DFT results

Nb2TaCN2 (space group Amm2); PBEsol; density of states within about 0.4 eV of the Fermi level 0.428 states/eV per atom
elemental rhodium (space group P6_3/mmc); PBEsol; density of states within about 0.4 eV of the Fermi level 1.435 states/eV per atom